Simulation summary

With r2SCAN+rVV10, we obtain for Si,Ce-codoped polar orthorhombic Hf0.5Zr0.5O2 (Pca2₁) with 6.25% Si and 6.25% Ce on the cation sites (no applied stress, one SQS realization with cell contents Hf14Zr14Si2Ce2O64) a mean Born effective charge of Si of 3.93 e, a mean Born effective charge of Hf of 5.25 e, a mean Born effective charge of Zr of 5.33 e, a mean Born effective charge of Ce of 5.57 e and a mean Born effective charge of O of -2.61 e.